Simulation summary

lithium silver aluminum nitride Li₂AgAlN₂ in Pmn2₁, (100) surface, 6.4-Å-thick slab | PBE (remark: doubtful: the cells may differ in a second way, such as a distortion that only some of them made, so their differences needn't come from the stated change) | surface energy per unit area 0.57 J/m²
BaSeS₃ in P2₁/m, (100) surface, 16.3-Å-thick slab | PBE+D3 (remark: doubtful: it includes the strain energy of another functional's geometry) | surface energy per unit area 0.44 J/m²
rutile-type zirconia in P4₂/mnm, (100) surface, 9.8-Å-thick slab | SevenNet-l3i5 (machine-learned potential) | surface energy per unit area 1.06 J/m²; vs experiment: ZrO2 (monoclinic, P21/c): mean surface energy 2.9 J/m² (surface enthalpy, hydrated surface, averaged over facets, calorimetry on nanoparticles)
Cu-Al compound Cu₄Al in R3̄m, (0001) surface, 10.4-Å-thick slab | WC (remark: doubtful: it includes the strain energy of another functional's geometry) | surface energy per unit area 1.63 J/m²
calcium cobalt arsenide CaCo₂As₂ in I4/mmm, (101) surface, 11.2-Å-thick slab | PBE | surface energy per unit area 0.99 J/m²
costibite cobalt antimony sulfide in Pmn2₁, (100) surface, 3.6-Å-thick slab | SevenNet-l3i5 (machine-learned potential) | surface energy per unit area 0.68 J/m²
Mn-Au compound MnAu₂ in I4/mmm, (001) surface, 4.3-Å-thick slab | r2SCAN (remark: doubtful: it includes the strain energy of another functional's geometry) | surface energy per unit area 1.18 J/m²
HfGa2-type Al₂Ti, (001) surface, 6.0-Å-thick slab | SevenNet-l3i5 (machine-learned potential) | surface energy per unit area 1.52 J/m²
WC-type tantalum arsenide, (112̄0) surface, 6.8-Å-thick slab | PET-OMat-S (machine-learned potential) | surface energy per unit area 1.78 J/m²
titanium orthosilicate (TiSiO₄) in Cmmm, (010) surface, 15.6-Å-thick slab | MACE-MPA-0+D3(BJ) (machine-learned potential) | surface energy per unit area 1.21 J/m²
ordered Sn₀.₅Si₂Ge₁.₅C in Cm, (010) surface, 5.5-Å-thick slab | r2SCAN (remark: doubtful: it includes the strain energy of another functional's geometry) | surface energy per unit area 1.32 J/m²
R-manganese dioxide, (100) surface, 18.1-Å-thick slab | r2SCAN (remark: not the ground state; doubtful: it includes the strain energy of another functional's geometry) | surface energy per unit area 1.30 J/m²
α2-trititanium aluminide, (0001) surface, 6.9-Å-thick slab | PBE (remark: doubtful: it includes the strain energy of another functional's geometry) | surface energy per unit area 2.04 J/m²
ordered Ga₀.₈Al₀.₂P₀.₂As₀.₈ in I4̄m2, (100) surface, 8.0-Å-thick slab | PBE+D3 | surface energy per unit area 0.84 J/m²
MnP-type platinum monogermanide, (001) surface, 6.2-Å-thick slab | SCAN (remark: doubtful: it includes the strain energy of another functional's geometry) | surface energy per unit area 1.21 J/m²
CuPt-ordered In₀.₅Ga₀.₅Sb, (112̄0) surface, 8.9-Å-thick slab | optB86b-vdW (remark: doubtful: it includes the strain energy of another functional's geometry) | surface energy per unit area 0.51 J/m²